{"formula": "monoclinic gallium sesquioxide", "case": "complex of F replacing O and Li replacing Ga, charge -1, on the O site with 3 Ga at 1.84 to 1.94 Å and the Ga site with 4 O at 1.84 to 1.87 Å, atom: O with 2 Ga at 1.78 to 1.84 Å and 1 Li at 1.84 Å, 1.8 Å from the defect", "xc": "HSE06 ΔSCF on r2SCAN geometries", "remark": "such values missed their lab check", "core-level O 1s binding-energy shift (relative to the same site in the perfect crystal) [eV]": -1.72, "core-level O 1s binding-energy shift (relative to the mean over O's sites in the perfect crystal) [eV]": -1.59}
{"formula": "hydroxylated MgO(111) surface with 13.1 bridging OH groups per nm²", "case": "surface Mg atom (bonded to 5 O, and to F of the adsorbate; 1.1 Å below the adsorbate-free surface's top heavy atom; Mg-O 2.01 to 2.12 Å, Mg-adsorbate F 1.98 Å; one of 2 alike) beside reacted WF6 (split into F5OW (with O from the slab, with no bond to the surface) and F (on Mg)), coverage 1.09 per nm²", "xc": "r2SCAN ΔSCF on r2SCAN+rVV10 geometries", "remark": "its lab check passed, but had no case like this; its calibration, in a metal, may not carry over; other products may be lower", "core-level Mg 2p3/2 binding energy (from the vacuum level of the adsorbate-free surface, calibrated to one measured line) [eV]": 51.57}
{"formula": "the reaction Ir(C2H4)2(acac)* → Ir(C2H4)2* + acac* on Ir(111) precovered with 15.5 Zn per nm²", "case": "1.61 nm² cell, acac: acetylacetonate", "xc": "rev-vdW-DF2", "remark": "this method missed its lab check on clean surfaces' barriers; the barrier may be far too high, as the path may not begin at the reactant's lowest pose; the saddle is mainly another motion than the bond's breaking", "activation barrier from the adsorbed reactant [eV]": 0.64, "energy of the transition state relative to the gas-phase reactant [eV]": -0.19}
{"formula": "bare Ru(0001)", "case": "band of the Ni-C stretch of C bonded to Ni and O (one mode per cell) at the reacting site after the step Ni(CO)4 → Ni(CO)3* + CO*, 1.0 nm² cell", "xc": "GGA-PBEsol", "remark": "the product may have lower forms", "mean length of the stretching bonds [Å]": 1.759}
{"formula": "amorphous Ga-Zn oxide (Ga:Zn = 2:1)", "case": "O atom (bonded to 1 Ga and 2 Zn; 3.25 Å from the defect) at an O vacancy with one H 2.8 Å away (charge -1; as H on metal; the missing O was bonded to 2 Ga and 1 Zn; the metals nearest to the vacant site are Ga at 1.5 Å, Ga at 1.5 Å, Zn at 2.6 Å, Ga at 3.5 Å and Zn at 3.5 Å)", "xc": "LAK on r2SCAN geometries", "remark": "such values missed their lab check; a learned potential made the glass; metals trap two of the electrons", "quadrupole coupling C_Q of ¹⁷O [MHz]": 5.26}
{"formula": "polar orthorhombic HfO2 (space group 29) with cation-site Y at 12.5% and compensating O vacancies on 3.12% of the O sublattice", "case": "(001) film at 0% biaxial strain, one quasi-random Hf28Y4O62 cell, lowest unconstrained path found for polarization reversal in 32 formula units", "xc": "DFT-LDA", "remark": "not checked against measurements; its saddle is one of uniform reversal", "switching barrier [meV per formula unit]": 32.8}
{"formula": "a-Ta2O5 at a surface coverage of 4.7 OH/nm²", "case": "reaction O-H* + Hf(NEtMe)4 → O-Hf(NEtMe)3* + HNEtMe (first ligand exchange), 1.27 nm² cell", "xc": "r2SCAN+rVV10", "remark": "one patch of a glass that a learned potential made", "change in the cell's outward dipole (after the step, with any gaseous product gone, from the surface before the step) [e Å]": -0.27}
{"formula": "Li on Ti's site in amorphous Ti38B25N37", "case": "mean over sites", "xc": "PBEsol on r2SCAN geometries", "remark": "not checked against measurements; a learned potential made the glass", "substitution energy (against bulk Li and bulk Ti) [eV]": 1.52}
{"formula": "thermal ALD of NiSi on Ni/Si-terminated NiSi(010) (axes b < a < c) from Ni(iPr-amd)2, then Si3H8", "case": "doses: 10 Pa for 2 s then 100 Pa for 10 s, with 5 s purges, iPr-amd: N,N'-diisopropylacetamidinate", "xc": "a mean-field microkinetic model on RPBE//rev-vdW-DF2 (worse than guessing on published processes)", "remark": "this model missed its lab check; may include a sideways shift of the top layer, which this method favours; growth from the precursor alone may be false; the precursor already loosens a ligand as it lands; the model has no sink for the precursor's carbon, so any that stays limits growth; saturation is unsure, as dense layers rebuild the surface; no growth of NiSi; that may be false, as this functional puts deposition too far uphill; not yet steady", "net Ni growth per cycle (200 °C) [atoms/nm²]": 0.00, "net Si growth per cycle (200 °C) [atoms/nm²]": 0.035, "net Ni growth per cycle (400 °C) [atoms/nm²]": 0.00, "net Si growth per cycle (400 °C) [atoms/nm²]": 0.00}
{"formula": "(10-14) surface of MnCl2", "case": "reaction Mn(OiPr)2* → Mn vacancy + Mn(OiPr)2(g) at a top Mn atom (originally bonded to 5 Cl), 1.58 nm² cell", "xc": "RPBE//r2SCAN+rVV10", "remark": "not checked against measurements", "desorption energy of the etch product [eV]": 0.64}
{"formula": "AlN (aluminium nitride)", "case": "complex of Ca replacing Al and H at an interstitial site, net spin 0 μB at charge 0 and 1 μB at charge -1, in a metastable form at charge -1", "xc": "HISS", "remark": "one charge is never the lowest (negative U); this method missed its lab check", "transition level above valence band (0/-1) [eV]": 6.18, "transition level below conduction band (0/-1) [eV]": 0.44}
{"formula": "TaBr5* → TaBr4* + Br* on H-precovered, Al-terminated Al3Ta(110) (17.2 H/nm²)", "case": "1.4 nm² cell", "xc": "optB88-vdW//rev-vdW-DF2", "remark": "the same calculation in rev-vdW-DF2 missed its lab check on clean surfaces' barriers; the saddle has no imaginary mode on a rigid slab; the surface itself rearranges; the layer rearranges into a higher form than its reference, and a lower one may exist; the search may have missed a lower arrangement of the layer; may include a further rebuilding of the surface; any barrier to entering the layer is left out; the saddle is mainly another motion than the bond's breaking", "energy of the transition state relative to the gas-phase reactant [eV]": -1.19}
{"formula": "CdTe (cadmium(II) telluride)", "case": "Br replacing Te", "xc": "DD-RSH-CAM + a hydrogenic model with r2SCAN's band mass", "remark": "spin-orbit coupling matters here, and is left out; this method missed its lab check", "transition level above valence band (+1/0) [eV]": 1.95, "transition level below conduction band (+1/0) [eV]": 0.01, "measured": "CdTe (F-43m): defect level below the conduction band 26 meV (for Br, donor, Br on Te site, halogen-compensated semi-insulating, transient EBC drift mobility), defect level below the conduction band 26 meV, or 0.026 eV (for Br, donor, halogen on Te site, electron trap depth, transient EBC)"}
{"formula": "BHOC(CF3)(CHC(CF3)(O))* → hfac* + BH* on Rh(100)", "case": "hfac: hexafluoroacetylacetonate", "xc": "harmonic transition-state theory on r2SCAN+rVV10//rev-vdW-DF2", "remark": "the same calculation in rev-vdW-DF2 missed its lab check on barriers; further bonds break past the saddle", "log10 of the forward rate constant in s⁻¹ (200 °C)": 5.7, "log10 of the forward rate constant in s⁻¹ (300 °C)": 6.9, "log10 of the forward rate constant in s⁻¹ (400 °C)": 7.8, "log10 of the backward rate constant in s⁻¹ (300 °C, per site at unit coverages)": 3.0}
{"formula": "third intermediate in the aqueous cleavage of the B-N bond of B(NH2)2-NHB(NH2)2 (a cluster model of boron nitride) by H3PO4", "case": "3 further explicit waters, etchant at 1 mol/L, associative path; at this point: adduct", "xc": "ωB97M-V/SMD//B3LYP-D4", "B-N Wiberg bond order (bond to the leaving group)": 0.67, "intrinsic atomic orbital charge on the central B [e]": 0.78, "intrinsic atomic orbital charge on the leaving N [e]": -0.70, "B-O Wiberg bond order (new bond)": 0.83}
{"formula": "amorphous phase of Y2Si2O7", "case": "reaction Si-O + NH3 → Si-NH2 + H-O of one molecule with one Si-O bond, at one 1.64 Å bond picked as typical, with the attacked Si bonded to 4 O, and the leaving O to 1 Si and 2 Y at angles of 121° and 128° to the bond", "xc": "transition-state theory on r2SCAN+rVV10", "remark": "not checked against measurements; a learned potential made the glass; other bonds change too; the highest of 4 saddles; the H passes by way of another atom; includes the molecule's move from another atom, where it may react more easily; rough, as the saddle's unstable mode wasn't resolved; a higher saddle may lie on the way; no tunnelling or back reaction", "log10 of the prefactor in s⁻¹ (including the zero-point term, 25 °C)": 13.0, "log10 of the prefactor in s⁻¹ (including the zero-point term, 400 °C)": 12.6, "log10 of the prefactor in s⁻¹ (including the zero-point term, 900 °C)": 12.4}
{"formula": "4H-carborundum", "case": "complex of Sc replacing Si and a Si-site vacancy, on the quasi-cubic site of Si and the quasi-cubic site of Si, net spin 1 μB at charge 0 and 2 μB at charge -1", "xc": "HSE06 + one-dimensional multiphonon theory", "remark": "the same atoms are lower as another defect; the spin is unsure; may be a broken-symmetry spin state; from an extrapolated curve; other routes probably dominate; such values missed their lab check badly, and real capture can be far faster", "direct multiphonon capture cross-section at 300 K (hole capture at charge -1) [cm²]": 9.4e-16, "direct multiphonon capture cross-section at 150 K (hole capture at charge -1) [cm²]": 1.2e-15, "direct multiphonon capture cross-section at 450 K (hole capture at charge -1) [cm²]": 1.1e-15, "direct multiphonon capture coefficient at 300 K (hole capture at charge -1) [cm³/s]": 8.6e-09, "activation energy of the capture cross-section near 300 K (hole capture at charge -1) [eV]": 0.00}
{"formula": "monoclinic zirconium(IV) oxide", "sg": "P21/c", "case": "complex of Y replacing Zr and H at an interstitial site, charge +1, spin 1/2, about C1 symmetry, nucleus: O with 2 Zr at 2.08 to 2.13 Å, 1 O at 2.31 Å and 1 Y at 2.47 Å, with the most spin", "xc": "DD-PBE0 on HSE06 geometries", "remark": "a lower, rearranged state exists", "isotropic ¹⁷O hyperfine coupling a [MHz]": -51.8, "axial ¹⁷O hyperfine coupling b (A∥ = a + 2b) [MHz]": -80.5, "quadrupole coupling eQVzz/h of ¹⁷O [MHz]": -9.22, "net spin on the atom (in its Voronoi cell) [electrons]": 0.518}
{"formula": "decomposition of surface-bound SiH2CH3 to surface-bound SiHCH3 and H on Si-terminated ZrSi2(021) (c < a < b)", "xc": "RPBE//rev-vdW-DF2", "activation barrier from the adsorbed reactant [eV]": 0.52}
{"formula": "gaseous Mo(NtBu)Cl2", "case": "name: (tert-butylimido)dichloromolybdenum", "xc": "binary-encounter-Bethe (BEB) theory on G0W0 levels//ωB97X-D3(BJ)", "remark": "not checked against measurements", "total electron-impact ionization cross section at 70 eV [Å²]": 25.5, "total electron-impact ionization cross section at 100 eV [Å²]": 24.7, "total electron-impact ionization cross section at 200 eV [Å²]": 19.4, "total electron-impact ionization cross section at 500 eV [Å²]": 11.3, "total electron-impact ionization cross section at 1000 eV [Å²]": 6.81}
{"formula": "amorphous In2O3", "case": "In atom (bonded to 5 O; 3.48 Å from the defect) at an O vacancy with one H 2.8 Å away (charge -1; as H on metal; the missing O was bonded to 4 In; the metals nearest to the vacant site are In at 1.8 Å, In at 2.1 Å, In at 2.1 Å, In at 2.6 Å and In at 3.7 Å)", "xc": "r2SCAN meta-GGA", "remark": "such values missed their lab check, which had only other elements; a learned potential made the glass; it may ionize in a larger cell; metals trap two of the electrons, and in HSE06 such forms are almost never as stable as charge +1", "quadrupole coupling C_Q of ¹¹⁵In [MHz]": -226, "field-gradient asymmetry η": 0.19}
{"formula": "Si(100)-(2×1), with one OH and one H on each dimer, and every OH on the same side of the row", "case": "surface O atom (bonded to H, and to Si of the adsorbate; donating an H bond to O; 1.5 Å above the adsorbate-free surface's top heavy atom) beside reacted SiH2 (turned into H3OSi (with OH from the slab, on Si)), coverage 0.85 per nm²", "xc": "r2SCAN on r2SCAN+rVV10 geometries", "remark": "the surface is metastable, as it has a lower form; other products may be lower", "Bader charge of O (ground state) [e]": -1.48, "Bader charge of O (with the core hole, counting its charge) [e]": -0.86}
{"formula": "adsorbate-free W(110)", "case": "band of the symmetric W-F stretch of F bonded to two W (mixed with the W-F stretch of F bonded to Mo and W; one mode per cell) at the reacting site after the step MoF6 → MoF5* + F*, 1.1 nm² cell", "xc": "r2SCAN+rVV10", "remark": "not checked against measurements; the product may have lower forms", "infrared intensity (per cell, field normal to the surface) [km/mol]": 0.2}
{"formula": "amorphous In-Ga-Zn-O (In:Ga:Zn = 2:1:1)", "case": "O atom (neighbours Zn at 2.05 Å (which has 4 O), In at 2.16 Å (5 O), In at 2.16 Å (5 O), In at 2.38 Å (6 O); 2.57 Å from the defect) at an O vacancy holding one H (charge -1; as H on metal; the missing O was bonded to 1 Ga and 2 Zn; nearest metals Zn at 1.6 Å, Ga at 1.6 Å, Zn at 2.6 Å, Zn at 2.7 Å and Zn at 3.4 Å)", "xc": "HSE06 on r2SCAN geometries", "remark": "such values missed their lab check; a learned potential made the glass; it may ionize in a larger cell; metals trap two of the electrons, and in HSE06 such forms are almost never as stable as charge +1", "quadrupole coupling C_Q of ¹⁷O [MHz]": -1.17, "field-gradient asymmetry η": 0.78}
{"formula": "tetragonal SrTiO3", "sg": "I4/mcm", "case": "Ir on Ti's site, charge +1, spin 1, about C1 symmetry, nucleus: Ti with 6 O at 1.86 to 2.11 Å, 3.99 Å from the atom with the most spin, mean of 2 alike", "xc": "PBEsol on HSE06 geometries", "remark": "some of the distortion may be the host's own", "net spin on the atom (in its Voronoi cell) [electrons]": 0.004}
{"formula": "Ni (nickel)", "case": "complex of vanadium at a substitutional site and the vacancy, in the lowest form on its migration path", "xc": "RPBE", "remark": "this method missed its lab check", "lowest principal value of the elastic dipole (positive if it expands the crystal) [eV]": -4.1, "middle principal value of the elastic dipole (positive if it expands the crystal) [eV]": -2.9, "highest principal value of the elastic dipole (positive if it expands the crystal) [eV]": -2.8}
{"formula": "water-solvated [WO(C6H6O7)(OH)(H2O)] complex", "case": "distorted octahedral, doublet, ligand bound by 1 alcohol OH and 2 carboxyl O, protonated at carboxyl O and coordinated alcohol O; ligand, in any protonation state: citrate", "xc": "B3LYP-D4/C-PCM with no outer waters", "O-H bond length of the most positive H [Å]": 0.975, "zero-point energy [kJ/mol]": 452.9, "coordination number of W": 6}
{"formula": "aqueous-phase Si-Si bond-breaking reaction of OH⁻ with SiH2-SiH2 in cyclic SiH2(SiH2)4 (a model compound for amorphous Si)", "case": "3 further explicit waters, etchant at 1 mol/L, associative path", "xc": "DLPNO-CCSD(T)/CBS//B3LYP-D4 plus ωB97M-V/SMD solvation", "remark": "this method missed its lab check", "Gibbs energy of the product complex relative to the separated reactants (25 °C) [kJ/mol]": -80.1}
{"formula": "breaking of the Si–O bond in the SiO2 model compound Si(OH)F2-OSi(OH)3 by HF combined with HCl under aqueous conditions", "case": "3 further explicit waters, etchant at 1 mol/L, its parts already together, associative path", "xc": "ωB97M-V/C-PCM//B3LYP-D4", "remark": "this method missed its lab check", "Gibbs energy of the product complex relative to the separated reactants (25 °C) [kJ/mol]": 17.0}
{"formula": "C replacing O in the TiN(001) / a-ZrO2 / TiN(001) stack with 5.2 O atoms per nm² in excess", "case": "1.0 Å from the electrode's outer plane at interface 1, at a site bonded to 1 Ti + 2 Zr, 8.6×10¹³ per cm²", "xc": "LAK", "remark": "one site in one model; the defect moves or rebonds away from this site; includes another atom's leaving its site; includes a wider rearrangement of the stack; another form of the defect shifts it differently; only its sign was checked against measurements", "shift of the electron barrier (positive if the effective work function rises) [eV]": -0.18}
{"formula": "AlAs (aluminium arsenide)", "case": "complex of C replacing As and Te replacing As, charge 0, Cs symmetry, local vibrational mode: the 10th highest of 13 found about its light atoms, mostly of atoms other than the defect's C, in a phonon gap", "xc": "r2SCAN meta-GGA", "remark": "further local modes may be missing", "share of the mode's kinetic energy (on an Al 2.00 Å from the defect's C)": 0.22, "share of the mode's kinetic energy (on an Al 2.03 Å from the defect's C, the highest in share of 3 such)": 0.14, "share of the mode's kinetic energy (on an Al 2.03 Å from the defect's C, the 2nd highest in share of 3 such)": 0.13, "share of the mode's kinetic energy (on an Al 2.03 Å from the defect's C, the 3rd highest in share of 3 such)": 0.11, "share of the mode's kinetic energy (on a nearby Al)": 0.08, "share of the mode's kinetic energy (on the defect's C)": 0.04}
{"formula": "C14 Os2Y", "sg": "P63/mmc", "case": "(10-11) top surface, current along [-12-10], single crystal with fully diffuse surfaces", "xc": "PBEsol + a Boltzmann size-effect model", "remark": "not checked against measurements; its bulk resistivity comes from a calculation that missed its lab check; the phonons aren't converged; the lattice has imaginary phonons at 295 K in one or more functionals; the mean free path is too short for Boltzmann transport to be reliable", "thin-film resistivity at 295 K (5 nm thick) [μΩ cm]": 99.2, "thin-film resistivity at 295 K (10 nm thick) [μΩ cm]": 92.5, "thin-film resistivity at 295 K (20 nm thick) [μΩ cm]": 89.3}